First-principles data

LiVO(AsO4) (Pnma) by r2SCAN+U → ΔH_f -2.08 eV/atom
MgBe2F6 (I-42m) by HSE → computed direct gap E_g^dir 9.42 eV
K3TaSe4 (I-43m) by r2SCAN+rVV10 → volumetric mass density 4.07 g/cm^3, energy relative to the most stable decomposition products 12 meV per atom, energy of cohesion 4.04 eV/atom
NaCaSbTe3 (Cm) by r2SCAN+rVV10 → net magnetic moment μ 0.00 μ_B/atom
Na4Bi2HgO8 (P2) by r²SCAN → net magnetic moment μ 0.00 μ_B/atom
KBaBiCl6 (P-31c) by r2SCAN+rVV10 → ΔH_f -2.02 eV/atom
Tl5ScO4 (C2/m) by r2SCAN+rVV10 → volume 21.4 Å3/atom
KCuP2S6 (P1) by r2SCAN+rVV10 → net magnetic moment μ 0.00 μ_B/atom
Pd3Sb (Cmcm) by r2SCAN, harmonic → minimum optical phonon frequency at q = 0 (r2SCAN, imaginary given as negative) 44 cm⁻¹, maximum Γ-point phonon frequency ω_max (r²SCAN, no non-analytic term correction) 215 cm⁻¹, lowest cell-doubling phonon frequency (r2SCAN, negative if imaginary) -31 cm⁻¹, r²SCAN minimum phonon frequency (negative if imaginary, otherwise set to 0) -31 cm⁻¹, highest lattice vibrational frequency from the r2SCAN meta-GGA 215 cm⁻¹
TlNbSe3 (P63mc) by r2SCAN+rVV10 → net magnetic moment μ 0.00 μ_B/atom
TcCl4 (I4/mmm) by r2SCAN+rVV10 → volumetric mass density 3.39 g/cm^3, energy of cohesion 3.17 eV/atom, DOS(E_F) 0.40 per eV per atom; vs expt.: TcCl4 (Pbca): density 3.3 g/cm³
CsBa2Ta3O8S2 (P4/mmm) by GGA-PBE → net magnetic moment μ 0.00 μ_B/atom
Ag3IBr2 (Pmmm) by r2SCAN+rVV10 → ΔH_f -0.37 eV/atom
K2LiAlF6 (P4/mmm) by r²SCAN → net magnetic moment μ 0.00 μ_B/atom
NaHfON (P21/m) by r2SCAN+rVV10 → volumetric mass density 7.72 g/cm^3, energy of cohesion 6.12 eV/atom
rock-salt MgS (Fm-3m) by r²SCAN → net magnetic moment μ 0.00 μ_B/atom
SrThI6 (P-31c) by r2SCAN+rVV10 → net magnetic moment μ 0.00 μ_B/atom
V4O7 (P21/c) by r2SCAN+U (remark: the magnetic order is undecided) → maximum local moment m_max 1.50 Bohr magnetons, magnetisation μ_0M 0.00 T, absolute value of the spin polarization at E_F 0.0 %, energy of the lowest non-ferromagnetic order relative to the ferromagnetic state -1 meV per magnetic atom
BaCaGd2O5 (Cmcm) by GGA-PBE → volume 16.2 Å3/atom
Y2AuIn (Fm-3m) by GGA-PBE → bulk modulus B_0 71 GPa
K2Ni3S4 (Fddd) by HSE → computed direct gap E_g^dir 2.42 eV
Ag2Se (Cmcm), share: 35 by HSE06 with 35% exact exchange → E_g (HSE06, α = 35%) 1.37 eV; vs expt.: Ag2Se (P212121): band gap 0.07 eV (approximate)
Cd2VTcO6 (P21/c) by r2SCAN+U → computed bandgap energy 0.78 eV
Y2Ir7 (R-3m) by r²SCAN → net magnetic moment μ 0.00 μ_B/atom